Computed values

According to r2SCAN+rVV10, a surface Zn atom (bonded to 3 O, and to C of the adsorbate; 0.3 Å above the adsorbate-free surface's top heavy atom) beside the adsorbed product of the step AlMe2(OiPr) → AlMe(OiPr)* + Me* on bare wurtzite ZnO(10-10) (coverage 0.75 per nm²) (remark: the product may have lower forms) has a shortest Zn–O bond length of 2.03 Å, a longest Zn–O bond length of 2.12 Å and a substrate–adsorbate bond distance d(Zn–C) of 1.96 Å.